Computed values

We ran PBEsol on 15R-SiC (biaxially strained by +1.2% in the (0001) plane) and found that its lattice constant a is 3.117 Å, its lattice constant c is 37.70 Å, its density is 3.148 g/cm³, its mean distance to the nearest neighbour is 1.894 Å, its shortest distance from C to its first shell of neighbours is 1.892 Å and its longest distance from C to its first shell of neighbours is 1.905 Å. In experiments on unstrained SiC (15R, R3m), a = 3.08, c = 37.82 Å and the density is 3.21 g/cm³.

When Co<sub>3</sub>Fe [R-3m, #166] is calculated with PBEsol, the density of states within about 0.2 eV of the Fermi level is 1.035 states/eV per atom, the mean Fermi velocity is 3.119 10⁵ m/s, the spin polarisation near the Fermi level is -59.78 % and the largest spin moment on one atom is 2.311 μB.

We ran PBEsol on SnAl<sub>2</sub>GeO<sub>6</sub> [R3, #146] (biaxially strained by +2.4% in the (0001) plane) and found that its energy relative to the unstrained cell is 14.35 meV/atom and its mean in-plane stress, positive in tension is 9.358 GPa.

When ordered Si<sub>0.5</sub>Ge<sub>0.5</sub> [Ama2, #40] (-1.6% [100] uniaxial strain) is calculated with r2SCAN, the volume is 21.1 Å³/atom.

When La<sub>2</sub>GaYO<sub>6</sub> [R-3, #148] is calculated with MACE-MPA-0 (machine-learned potential), the lowest optical phonon at the zone centre (negative if imaginary) is 89.23 cm⁻¹.

When Pb<sub>3</sub>HgSnS<sub>5</sub> [I4mm, #107] (external pressure of 4 GPa) is calculated with PBEsol, the theoretical band gap is 0.00 eV.

We ran PBEsol on MoNi [P4/mmm] (+1.6% biaxial strain in the (001) plane) and found that its volume is 12.9 Å³/atom.

We ran WC on InGaB2N4 [P-42m] and found that its energy of formation is -0.28 eV/atom.

We ran revPBE on Mg<sub>2</sub>CdZnSe<sub>4</sub> [Pm, #6] (-2% [100] uniaxial strain) and found that its energy relative to the unstrained cell is 2.123 meV/atom and its uniaxial stress, positive in tension is -1.185 GPa.

When CrMoO<sub>6</sub> [P2<sub>1</sub>/m, #11] (biaxially strained by -0.75% in the (001) plane) is calculated with rev-vdW-DF2, the longest distance from Mo to its first shell of neighbours is 1.913 Å and the strain normal to the (001) plane is 1.137 %.

We ran HSE06@PBE on ordered AlP<sub>0.5</sub>As<sub>0.5</sub> [P-4m2, #115] and found that its theoretical smallest direct gap is 2.147 eV.

We ran revPBE+D3(BJ) on Al<sub>3</sub>PAs<sub>2</sub> [I-4m2, #119] and found that its theoretical smallest direct gap is 1.900 eV.

We ran LDA on InScSe3 [P63/mmc] and found that its energy of formation is -0.95 eV/atom.

We ran LDA on AgAu3C8 [Amm2] (on the lattice of AgAu3O8) and found that its density of states within about 0.4 eV of the Fermi level is 0.454 states/eV per atom.

When Ge<sub>2</sub>N<sub>2</sub>O [Cmc2<sub>1</sub>, #36] is calculated with vdW-DF-C09, the mean electron mass is 0.32 m_e.

When TaVO<sub>5</sub> [Pm, #6] (cell parameters taken from TaNbO<sub>5</sub>) is calculated with r2SCAN (remark: doubtful), the mean electron mass is 0.84 m_e.